Simulation summary

CaAl2Si2-type BaCd2As2 [P-3m1, trigonal]; r²SCAN+rVV10; volume per atom 27.3 Å3/atom
rhombohedral NaAs3 [R-3m, rhombohedral]; LDA; volume per atom 31.4 Å3/atom